Calculated properties

r2SCAN with a full core hole gives an O atom (neighbours In at 2.07 Å (which has 5 O), In at 2.23 Å (6 O), In at 2.27 Å (6 O), In at 2.39 Å (5 O); 2.26 Å from the defect) at an O vacancy (charge +2; the missing O was bonded to 3 In and 1 Ga; nearest metals In at 2.2 Å, In at 2.3 Å, Ga at 2.4 Å, In at 2.5 Å and In at 3.3 Å) in a-In–Ga–Zn–O with cation ratio In:Ga:Zn = 2:1:1 (broadening of 1 eV, energy axis shifted so the ZnO peak matches experiment) (remark: such values missed their lab check; a learned potential made the glass) an O K-edge onset energy (σ = 0.25 Mb) of 531.26 eV, a spectral centroid Ec of the oxygen K-edge absorption in the range 528 to 548 eV of 538.17 eV, an O K-edge XANES peak energy (peak 1 of 2) of 532.8 eV and an energy of the 2nd of 2 maxima in the oxygen K-edge X-ray absorption spectrum of 540.7 eV.
r2SCAN molecular dynamics gives the recoil ejection of HfCl from the surface of hydroxylated monoclinic HfO2(-111) (2.3 terminal and 2.3 bridging OH per nm²) with 0.8 HCl per nm² added (outward normal recoil of the entire HfCl group, E = 14.87 eV (6 Hf-O bonds to the substrate, Hf depth 2.41 Å from the topmost atom), 1.31 nm² lateral cell, 0 K, 1 trajectory, ejected fragment = kicked atoms + ligands carried along − any that split off) (remark: may be off, as the trajectory didn't conserve energy well) an E_kin,n of the outgoing fragment at 14.8 fs of 13.15 eV, an E_kin,n of the outgoing fragment at 29.8 fs of 10.35 eV, an E_kin,n of the outgoing fragment at 47.8 fs of 7.50 eV, an E_kin,n of the outgoing fragment at 68.8 fs of 5.04 eV, an E_kin,n of the outgoing fragment at 94.3 fs of 2.93 eV and an E_kin,n of the outgoing fragment at 130.3 fs of 1.71 eV.
harmonic transition-state theory on r2SCAN+rVV10//rev-vdW-DF2 gives the reaction Co(iPr-dad)2* → Co(CH3CH(CH3)NCHCNCH(CH3)CH3)(iPr-dad)* + H* on Co/Si-terminated CoSi(100) precovered with 5.1 Cl per nm² (1.56 nm² cell, iPr-dad: 1,4-diisopropyl-1,4-diazabutadiene) (remark: the same calculation in rev-vdW-DF2 missed its lab check on clean surfaces' barriers; the energy of spin polarization is rev-vdW-DF2's; the barrier may be far too high, as the path may not begin at the reactant's lowest pose; the slab's lower magnetic state isn't used; may be too fast, as any rise to the separated fragments isn't counted) a lg(k_fwd/s⁻¹) at 200 °C of 6.2, a lg(k_fwd/s⁻¹) at 300 °C of 7.3 and a lg(k_fwd/s⁻¹) at 400 °C of 8.1.
LAK on r2SCAN geometries predicts that a Ga atom (bonded to 4 O; 3.07 Å from the defect) at an O vacancy (charge 0; the missing O was bonded to 1 In and 2 Ga; nearest metals Ga at 1.6 Å, Ga at 1.6 Å, In at 2.9 Å, Ga at 3.1 Å and Zn at 3.1 Å) in a-In–Ga–Zn–O with cation ratio In:Ga:Zn = 1:2:1 (remark: such values missed their lab check; a learned potential made the glass) has a ⁷¹Ga quadrupole coupling constant (C_Q) of 17.0 MHz.
rev-vdW-DF2 gives MoO2(C5H7O2)2 on the Mo(110) surface precovered with 4.6 O per nm² (1.75 nm² cell, acac: acetylacetonate) a d_min(Mo_ads-Mo_surf) of 2.59 Å, a shortest adsorbate-to-substrate C–Mo bond distance of 2.26 Å, a shortest adsorbate-to-substrate H–Mo bond distance of 2.16 Å, a shortest adsorbate-to-substrate O–Mo bond distance of 2.03 Å, a longest C-C bond length in the adsorbate of 1.53 Å and a maximum Mo–O bond distance in the adsorbate of 2.17 Å.
TASK predicts that complex of one oxygen vacancy and 2 hydrogen atoms near the a-Al2O3/a-SiO2 interface (5.2 Å deep in a-Al2O3, measured from interface 1) (remark: one site in one model; shallow levels aren't counted; the passivant doesn't stay bonded at the defect; includes a wider rearrangement of the stack) has a thermodynamically stable charge state with EF at the valence band maximum of amorphous Al2O3 of 4 e and a stable charge state at the CBM of amorphous Al2O3 of 0.00 e.
r2SCAN on HSE06 geometries predicts that a Sc_{Si} center in 4H-SiC (4H polytype, charge 0, spin 1/2, on the quasi-cubic site of Si, about Cs symmetry, nucleus: C with 3 Si at 1.86 to 1.88 Å and 1 Sc at 2.16 Å, with the most spin) has an atomic spin population (Voronoi partitioning) of 0.468 electrons.
LAK on r2SCAN geometries gives F-43m GaSb with [Ge_Sb] = 1.1×10²¹ cm⁻³ (6.25% of Sb sites) (without spin-orbit coupling, r2SCAN+rVV10 cell size and shape kept as before doping, periodically spaced neutral dopants) (remark: the same calculation in HSE06 missed its lab check) a Burstein–Moss shift ΔEBM (undoped host, rigid bands, same hole concentration) of 0.706 eV, a hole optical mass from rigid-band filling of the pure host to the same carrier concentration of 0.354 m_e and an unscreened plasma frequency ħω_p (rigid-band model of the undoped host, same hole density) of 2.07 eV.
HSE06 ΔSCF on r2SCAN+rVV10 geometries gives a Cl atom (bonded to Ge of the surface) of the adsorbed product of the step Ge-H* + BCl3 → Ge-Cl* + BHCl2 on H–Ge(100)(2×1) with one Ge–H bond per dimer atom (areal coverage of 0.78 per square nanometer) (remark: not checked against measurements; the product may have lower forms) a Cl 2p3/2 core-level shift (CLS) from the line of Cl bound to B in gas-phase BCl3 of -3.83 eV.
ωB97M-V with measured sublimation enthalpies predicts that the reaction Ru(EtCp)(dmpd)(g) + 13/3 HCHO(g) → Ru(s) + 7 C2H2(g) + 13/3 CO(g) + 22/3 H2(g) (dmpd: 2,4-dimethylpentadienyl) (remark: this method missed its lab check) has a reaction enthalpy ΔH at T = 298 K of 15.68 eV.
HSE06 ΔSCF on r2SCAN+rVV10 geometries gives a surface As atom (bonded to 3 Ga, and to Ti of the adsorbate; 0.2 Å below the adsorbate-free surface's top heavy atom) beside intact adsorbed Ti(NMe2)4 on bare GaAs(110) surface (areal coverage of 0.74 per square nanometer) (remark: its lab check passed, but had no case like this) an As 3d5/2 core-level shift with respect to the substrate line of -0.47 eV.
DFT (r2SCAN) predicts that La on Hf's site in HfZrO4 [Pc] (net spin 1 μB at charge 0 and 0 μB at charge -1) (remark: the same atoms are lower as another defect; this method missed its lab check) has an acceptor level (0/-) above Ev of 0.16 eV and an acceptor level (0/-) below Ec of 4.31 eV.
transition-state theory on HSE06-D3(BJ)//r2SCAN+rVV10 gives the etch step *InCl + HCl(g) → *InCl-Cl + H (on 1 As), where Cl is shared with In (HCl splitting its H-Cl bond; once the site has reacted with 1 HCl) on bare (110) surface of InAs (supercell cross-section 1.57 nm²) (remark: not checked against measurements; a barrierless path may exist; the molecule first splits at other atoms) a log10(r/s⁻¹) for barrier crossing per vacant site from the gas at 1 Torr and 600 °C of 4.2, a lg k, k in s⁻¹, from an intermediate at 25 °C of -1.7, a lg k, k in s⁻¹, from an intermediate at 250 °C of 4.3 and a lg k, k in s⁻¹, from an intermediate at 600 °C of 7.5.
r2SCAN+rVV10 gives the reaction O-SiH(NMe2)(OH)* + H2O → O-SiH(OH)2* + HNMe2 (co-reactant's ligand exchange; following O-H* + SiH(NMe2)3 → O-SiH(NMe2)2* + HNMe2 and then O-SiH(NMe2)2* + H2O → O-SiH(NMe2)(OH)* + HNMe2; the grafted Si is bonded to one O of the surface) on α-cristobalite SiO2(101) with 4.9 single silanols per nm² (1.63 nm² cell) (remark: this method missed its lab check on barriers; a higher saddle may lie on the way; the by-product is still bonded) a reverse activation energy relative to the adsorbed products of 0.20 eV.
DFT (r2SCAN) predicts that a Ge_{B} center in c-BAs (total magnetic moment 0 μB for q = +1 and 1 μB for q = 0) (remark: one charge would lose its carrier to a band; such barriers missed their lab check, and real ones can be far lower) has a classical e⁻ capture barrier (CCD curve crossing, q_initial = +1) of 0.02 eV and an Eb (Marcus), electron capture, q = +1 of 0.02 eV.
harmonic transition-state theory on RPBE//rev-vdW-DF2 predicts that the dissociation of adsorbed SiF into adsorbed F and Si on the Co/Si-terminated CoSi2(110) surface has a lg(k_fwd/s⁻¹) at 200 °C of -4.7, a lg(k_fwd/s⁻¹) at 300 °C of -1.6, a lg(k_fwd/s⁻¹) at 400 °C of 0.6 and a log10 of the reverse rate constant in s⁻¹ at 300 °C, per site at unit coverages of 4.1.
TASK gives Ga vacancy (V_Ga) near the heterojunction of pseudomorphic Al0.25Ga0.75N with GaN(0001) (6.2 Å into the GaN from interface 1 (Ga-face (0001) GaN against Al0.25Ga0.75N), site bonded to 4 N) (remark: one site in one model; the defect moves or rebonds away from this site; a broken-symmetry spin state; the same calculation in HSE06 missed its lab check) a U_eff (q = +2) of -0.75 eV and a U_eff (q = +1) of 0.39 eV.
PBEsol ΔSCF on r2SCAN+rVV10 geometries predicts that a C atom (bonded to 2 O, and to N of the surface) of intact adsorbed CO2 on bare GaN(10-10) (coverage 1.01 per nm²) (remark: not checked against measurements; less sure, as electrons probably drifted into a level that the hole pulls down) has a C 1s BE shift from C with 2 bonded O neighbors in CO2 vapor of -3.80 eV.
r2SCAN ΔSCF gives the (Be_{C}–Si_{C}) defect complex in cubic diamond (C) (charge 0, atom: Be with 6 C at 1.62 to 1.95 Å and 1 Si at 1.95 Å, part of the defect) (remark: such values missed their lab check, which had only other elements; one k-point can split like atoms by about 0.3 eV) a Be 1s XPS chemical shift vs. Be on the C site (q = -2) of 6.68 eV.
G0W0@r2SCAN + r2SCAN relaxation energies gives Nb on Al's site in CuAu-ordered GaAlAs2 [P-4m2] (an ordered alloy) (remark: less sure for a partly filled d or f shell; a charge may not be stable; not converged with the cell's size; not checked against measurements) a double donor level (2+/+) above Ev of 0.27 eV.
DFT (r2SCAN) predicts that interstitial Cl in a stack of amorphous HfO2 between TiN(001) electrodes (2.3 Å from the electrode's outer plane at interface 1, 8.6×10¹³ per cm²) (remark: one site in one model; the defect moves or rebonds away from this site; includes a wider rearrangement of the stack; not checked against measurements) has a formation energy at the metal gate Fermi level, chemical potential from Cl2 molecules of -0.78 eV.
HSE06 on r2SCAN geometries predicts that an O atom (bonded to 3 In and 1 Ga; 2.95 Å from the defect) at an O vacancy holding one H (charge -1; as H on metal; the missing O was bonded to 3 Ga; nearest metals Ga at 1.7 Å, Ga at 2.0 Å, Ga at 2.2 Å, Ga at 3.0 Å and Zn at 3.3 Å) in InGaZnO4 (amorphous, quench rate = 3 K/ps) (remark: such values missed their lab check; a learned potential made the glass; metals trap two of the electrons, and in HSE06 such forms are almost never as stable as charge +1) has a ¹⁷O C_Q of -2.63 MHz.
PBEsol on HSE06 geometries gives the (Ge_{Si}–Te_{Si}) defect complex in diamond cubic Si [Fd-3m] (charge +1, spin 1/2, about C3v symmetry, nucleus: Ge with 3 Si at 2.37 to 2.38 Å and 1 Te at 2.73 Å, part of the defect and with the most spin) (remark: probably depends on the cell's size; sensitive to the k-mesh) an atomic spin population (Voronoi partitioning) of 0.071 electrons.
CCSD(T)//ωB97X-D3(BJ) gives the gas-phase dissociative electron attachment e⁻ + GeMe2(tBu) → GeMe2 + tBu⁻ (remark: not checked against measurements; a structure keeps a stray imaginary mode) a thermodynamic energy threshold E_thr at 0 K of 1.82 eV.
DFT-PBEsol gives W diffusion along the coincidence interface of Ru(0001) with Ti(0001) (matched at 16:13 surface cells, rotated by 13.9°, Ti strained by 2.2% and 2.2%) (remark: the same calculation in r2SCAN missed its lab check; an idealized interface) an energy penalty for substitutional occupancy by W relative to its most stable state there of 0.00 eV.
r2SCAN with half a core hole gives an O atom (of a hydroxyl; neighbours Ga at 1.96 Å (which has 5 O), In at 2.13 Å (6 O); H at 0.989 Å; 0.99 Å from the defect) at interstitial H (charge +1; as a hydroxyl; nearest metals Ga at 2.5 Å, Ga at 2.6 Å, In at 2.7 Å, Ga at 3.2 Å and Ga at 3.4 Å) in amorphous oxide of In and Ga in the atomic ratio 1:5 (broadening of 1 eV, energy axis shifted so the ZnO peak matches experiment) (remark: not checked against measurements; a learned potential made the glass; includes a lasting rearrangement of the glass) a maximum cross-section σ_max of the 1st of 2 O K-edge absorption peaks of 0.65 Mb and a σ_abs at O K-edge peak 2 of 2 of 1.37 Mb.
DFT (r2SCAN) predicts that a Sc_{Mo} center in Mo3Al [Pm-3n] (remark: not checked against measurements) has a dissolution energy of Sc with elemental bulk Sc and Mo as reference states of 0.52 eV.
DFT (r2SCAN) predicts that Mo substituting for Al at the Σ9 (221)[1-10] symmetric tilt grain boundary in CsCl-type NiAl (substituting for Al 2.7 Å from the boundary plane, one solute atom per 0.74 nm²) (remark: not checked against measurements) has a solute segregation energy, referenced to a substitutional site in bulk NiAl (negative values favour segregation) of -0.69 eV.
HSE06 on r2SCAN geometries predicts that a Ga atom (neighbours O at 1.83, 1.85, 1.90, 1.99 and 2.08 Å; nearest metal Ga at 2.69 Å; 4.86 Å from the defect) at an O vacancy holding one H (charge 0; as H on metal; the missing O was bonded to 3 Ga; nearest metals Ga at 1.9 Å, Ga at 2.1 Å, Ga at 2.1 Å, Ga at 3.1 Å and Ga at 3.6 Å) in amorphous Ga2O3 (remark: a learned potential made the glass; this form is never the stable one in HSE06) has a s contribution to the local spin moment in the PAW sphere of 0.006 electrons, a p contribution to the atom's net spin in its projector augmented-wave (PAW) sphere of 0.005 electrons and a local d spin magnetization in the PAW sphere of 0.001 electrons.
r2SCAN+rVV10 gives TaCl5 adsorbed on bare bixbyite In2O3(111) (coverage 0.56 per nm², intact) (remark: partly dissociated, with a bond stretched by over 18%; at best metastable, as a reacted form is lower in r2SCAN+rVV10) a shortest Cl(adsorbate)-In(surface) bond length of 2.60 Å, a shortest Ta(adsorbate)-O(surface) bond length of 1.93 Å and a largest Δd(Ta-Cl) on adsorption of 0.508 Å.
r2SCAN+rVV10 predicts that a shorted capacitor of polar (Pca21) ZrO2 (111) between Pd(111) electrodes (6 cation planes thick, fcc Pd strained to fit the film, abrupt single-domain model, polarization counted from cubic fluorite) (remark: not checked against measurements) has an out-of-plane polarisation at the film centre normalised to the bulk value of 95 %.
RPBE-D3//r2SCAN+rVV10 predicts that Si2H6 on unpassivated In0.5Ga0.5As(110) (not dissociated, surface concentration 0.69E14 cm-2) (remark: the same calculation in r2SCAN+rVV10 missed its lab check; the alloy is an ordered stand-in) has an electronic adsorption energy ΔE_ads, exothermic negative of -0.44 eV.